Calculated properties

We ran HSE06-D3(BJ) on the band of the scissor of NH2 bonded to Hf (one mode per cell) at the reacting site after the step O-HfBr3* + NH3 → O-HfBr2(NH2)* + HBr (earlier: HfBr4 binds at O-H and loses Br as HBr) on α-cristobalite SiO2(101) with 4.9 single silanols per nm² (1.6 nm² cell) (remark: not checked against measurements; the product may have lower forms) and found that its infrared intensity (per cell, field normal to the surface) is 8.7 km/mol.

When a regular O atom (as a self-trapping site) near the interface of amorphous HfO2 on amorphous In3GaZn2O8 (1.3 Å into the amorphous In3GaZn2O8 from interface 1, at a site bonded to 1 Hf + 2 In) is calculated with HSE06 (remark: one site in one model; one charge is only metastable; the glass itself may hold the carrier; this method missed its lab check), the transition level above valence band of amorphous In3GaZn2O8 (+1/0) is -0.07 eV, the transition level below conduction band of amorphous In3GaZn2O8 (+1/0) is 2.33 eV, the transition level above valence band of amorphous HfO2 (+1/0) is 0.30 eV and the transition level below conduction band of amorphous HfO2 (+1/0) is 5.26 eV.

When the Hf–O complex (Hf_Si–O_N) in beta-Si₃N₄ (charge 0, spin 1/2, on the N site with 3 Si at a mean 1.73 Å, about Cs symmetry, nucleus: Hf with 4 N at 1.99 to 2.61 Å and 1 O at 2.08 Å, part of the defect and with the most spin) is calculated with HSE06 (remark: this charge is never the stable one), the net spin on the atom (in its Voronoi cell) is 0.466 electrons, the net s spin on the atom (in its PAW sphere) is 0.003 electrons, the net p spin on the atom (in its PAW sphere) is 0.005 electrons and the net d spin on the atom (in its PAW sphere) is 0.392 electrons.

We ran r2SCAN molecular dynamics on the recoil ejection of F from the surface of fluorinated α-Al2O3(0001), with 15.3 bridging F per nm², then modified (O replaced by 2 F: 0.7 per nm²) (kick along the outward normal to the F atom, which has 1 F-Al bond to the surface and is outermost, 1.37 nm² cell at 0 K, one trajectory after a recoil of 8.38 eV) and found that its magnetic moment within the F's atomic spheres (at 6.11 fs) is 0.00 μB, its magnetic moment within the F's atomic spheres (at 13.46 fs) is 0.00 μB, its magnetic moment within the F's atomic spheres (at 21.12 fs) is 0.32 μB, its magnetic moment within the F's atomic spheres (at 32.84 fs) is 0.50 μB, its magnetic moment within the F's atomic spheres (at 47.78 fs) is 0.57 μB and its magnetic moment within the F's atomic spheres (at 65.56 fs) is 0.63 μB.

When the ligand transfer F* + TiBr4 → Br* + TiFBr3, which hands Br to a top Ga atom (originally bonded to 3 F and 2 O) on F-terminated β-Ga₂O₃(010) (11.6 F/nm²) (surface unit cell of 1.37 nm²) is calculated with r2SCAN+rVV10 (remark: the surface is metastable, as it has a lower form), the Br-Ga distance at the transition state (a bond that the reaction forms) is 2.37 Å, the Ti-F distance at the transition state (a bond that the reaction forms) is 3.00 Å, the Ti-Br distance at the transition state (a bond that the reaction breaks) is 2.78 Å and the lower bound on the transition state's imaginary frequency is 14 cm-1.

We ran r2SCAN+rVV10//rev-vdW-DF2 on the reaction Al(CH3)Cl* → Al(CH3)* + Cl* on Al-terminated Ni2Al3(10-11) (remark: the same calculation in rev-vdW-DF2 missed its lab check; the top lies below the separated reactants or products) and found that its activation barrier from the adsorbed reactant is -0.01 eV.

When an ordered monolayer of the sulfonic acid C4H10O3S (R-SO3H → RSO3* + ½ H2, R = butyl) on bare Ag(111) (3.47 molecules per nm², 1 per cell) is calculated with r2SCAN+rVV10 on rev-vdW-DF2 geometries (remark: not checked against measurements), the reaction energy per molecule (from the uncoated surface and the gas, negative if favourable) is -1.37 eV and the work function of the uncoated surface is 4.57 eV.

When Sr₅Zr₄O₁₃ [Cmc2₁] is calculated with PBEsol (remark: not checked against measurements; the cell is polar, so this may be a frozen ferroelectric's response), the static permittivity (at 0 K) is 30.9.

When an In atom (neighbours O at 2.15, 2.23, 2.33, 2.34, 2.51 and 2.56 Å; H at 1.73 Å; nearest metal Zn at 3.29 Å; 1.73 Å from the defect) at an O vacancy with one H 2.8 Å away (charge -1; as H on metal; the missing O was bonded to 3 In; the metals nearest to the vacant site are In at 1.5 Å, In at 1.9 Å, In at 2.3 Å, In at 2.8 Å and In at 3.4 Å) in amorphous InZnO_x (In/Zn = 5/1) is calculated with HSE06 ΔSCF on r2SCAN geometries (remark: not checked against measurements; a learned potential made the glass; metals trap two of the electrons, and in HSE06 such forms are almost never as stable as charge +1; without the cell's charged background, about 0.2 eV higher per unit of positive charge), the core-level In 3d binding-energy shift (relative to its element's mean in the defect-free film) is -0.11 eV.

We ran r2SCAN on an O atom (bonded to 2 In and 1 Ga; 3.51 Å from the defect) at an O vacancy (charge 0; the missing O was bonded to 2 In and 2 Ga; nearest metals In at 1.8 Å, Ga at 2.1 Å, Ga at 2.1 Å, In at 2.6 Å and Ga at 3.3 Å) in amorphous InGaO_x (In/Ga = 1/2) (remark: such values missed their lab check; a learned potential made the glass) and found that its quadrupole coupling C_Q of ¹⁷O is 5.29 MHz and its field-gradient asymmetry η is 0.22.

When Si-Ge bond breaking by F⁻(aq) in SiGe modeled as a SiF₃-Ge(GeH₃)₃ cluster (associative attack at 1 molar etchant, with 3 more water molecules included explicitly) is calculated with ωB97M-V/SMD//B3LYP-D4 (remark: this method missed its lab check; no saddle was found, so a constrained structure stands in for it), the electronic energy of the first transition state relative to the separated reactants (Si-F forms) is -32.3 kJ/mol.

We ran r2SCAN+rVV10 on the reaction Sr-O + H2 → Sr-H + H-O of one molecule with one Sr-O bond in SrTiO₃ in the amorphous state (at a representative 2.36 Å Sr–O bond, with the attacked Sr coordinated by 8 O, and the leaving O by 1 Ti and 3 Sr at 102°, 110° and 118° to that bond) (remark: a learned potential made the glass; reducing the cations instead may be far more favourable; the attacked bond doesn't fully break) and found that its theoretical gap of the cell at Γ (at the transition state) is 2.35 eV and its theoretical gap of the cell at Γ (in the product) is 2.51 eV.

When Sc on Si's site next to a vacancy of Si in 4H-SiC [P63mc] (on the hexagonal site of Si and the quasi-cubic site of Si, net spin 3 μB at charge -2 and 2 μB at charge -3) is calculated with HSE06 (remark: the same atoms are lower as another defect; the spin is unsure; the pair isn't bound at some charges; from an extrapolated curve; such barriers missed their lab check, and real ones can be far lower), the classical capture barrier from the configuration-coordinate curves (electron capture at charge -2) is 0.01 eV.

When an O vacancy with added H and F near the interface of monoclinic HfO2(001) on amorphous SiO2 (distance to interface 1 = 0.2 Å, in m-HfO₂) is calculated with TASK (remark: one site in one model; a metastable level in HSE06; includes a wider rearrangement of the stack; the same calculation in HSE06 missed its lab check), the transition level above valence band of monoclinic HfO2 (+2/+1) is 4.70 eV, the transition level above valence band of monoclinic HfO2 (0/-1) is 5.01 eV and the transition level above valence band of monoclinic HfO2 (-1/-2) is 5.04 eV.

We ran rev-vdW-DF2 on an ordered monolayer of the carboxylic acid C8H8O2 (R-COOH → RCOO* + ½ H2, R = benzyl) on bare Ta(110) (3.72 molecules per nm², 2 per cell) (remark: a carboxylate has bent over, and binds through its carbon too) and found that its mean number of bonds to the surface is 7.5 per molecule, its mean bond length from the molecule's O to the surface's Ta is 2.18 Å and its mean bond length from the molecule's C to the surface's Ta is 2.53 Å.

When cleavage on the (10-10) plane of TaN [P-62m] (ε-phase structure) is calculated with r2SCAN (remark: this method missed its lab check; r2SCAN probably overstates the clean faces' magnetism; may depend on the slab's thickness; leaves out plastic flow and lattice trapping), the Griffith mode-I fracture toughness (lowest over the crack front's directions) is 1.75 MPa m^0.5 and the Griffith mode-I fracture toughness (highest over the crack front's directions) is 1.85 MPa m^0.5.

When Cu incorporated on the Nb sublattice (Cu_Nb) in NbSi₂ [P6₂22] is calculated with PBEsol on r2SCAN geometries (remark: not checked against measurements), the solution energy (against bulk Cu and bulk Nb) is 3.29 eV.

When the Ge–Mn complex (Ge_Ga–Mn_Ga) in wurtzite GaN (charge +1, spin 2, about C1 symmetry, nucleus: Ga with 4 N at 1.94 to 1.97 Å, 3.18 Å from the atom with the most spin) is calculated with DD-PBE0 on HSE06 geometries (remark: the isotropic part lacks core polarization), the isotropic ⁶⁹Ga hyperfine coupling a is 18.1 MHz and the axial ⁶⁹Ga hyperfine coupling b (A∥ = a + 2b) is 1.31 MHz.

We ran r2SCAN on an In atom (bonded to 4 O at 2.01 to 2.11 Å) in amorphous In-Ga-Zn oxide (In:Ga:Zn = 1:3:6) (defect-free, quenched sample 7) (remark: such values missed their lab check, which had only other elements; a learned potential made the glass) and found that its quadrupole coupling C_Q of ¹¹⁵In is -272 MHz and its field-gradient asymmetry η is 0.80.

We ran PBEsol on the band of the bend of OH bonded to Si (2 modes per cell) at the reacting site before the step O-H* + MoO2Cl2 → O-MoO2Cl* + HCl on Si(100)-(2×1), with one OH and one H on each dimer, and every OH on the same side of the row (1.2 nm² cell) (remark: not checked against measurements; rough, from few k-points) and found that its infrared intensity (per cell, summed over both in-plane directions) is 220 km/mol.

We ran DD-r2SCAN on Re incorporated on the Ti sublattice (Re_Ti) in rutile (TiO₂) (net spin moment: 3 μB for charge 0, 4 μB for charge -1) (remark: the spin is unsure; depends on the cell's size; the host also self-traps holes; such values missed their lab check) and found that its vertical emission energy if radiative (hole capture at charge -1) is 2.34 eV.

When a surface In atom (bonded to 2 P, and to F and Cl of the adsorbate; 0.7 Å below the adsorbate-free surface's top heavy atom) beside reacted ClF3 (split into Cl (on In and P), 2 × F (on In) and F (on P)) on clean (110) surface of InP (areal coverage of 0.68 per square nanometer) is calculated with r2SCAN ΔSCF on r2SCAN+rVV10 geometries (remark: its lab check passed, but had no case like this; other products may be lower), the core-level In 3d5/2 binding-energy shift (relative to the substrate's own line) is 0.69 eV, the initial-state part of the In 3d5/2 shift (relative to the substrate's own line) is 0.34 eV and the final-state (screening) part of the In 3d5/2 shift (relative to the substrate's own line) is 0.35 eV.

We ran RPBE on a single W adatom on the Cu(111) surface alloy with 25 at.% Zr in the outermost layer (remark: not checked against measurements; the adatom is metastable, as it's lower once it enters or rearranges the surface; the added element's arrangement is assumed) and found that its hopping diffusion barrier in the easiest direction is 0.114 eV and its barrier for exchange with a surface atom is 0.476 eV.

When one impact of a neutral 25 eV O atom on bare TiN(100) (incident along the normal, aimed at a point 0.1 Å from the highest Ti atom, on a line that passes 0.10 Å from Ti 0.2 Å below the top and 0.10 Å from N 2.2 Å below the top, slab at 0 K, depths below the host's highest atom, negative above it) is calculated with r2SCAN molecular dynamics (remark: the pseudopotentials make the closest collision's repulsion too high; one trajectory, not a mean), the depth of the projectile (at 23.7 fs) is -1.87 Å.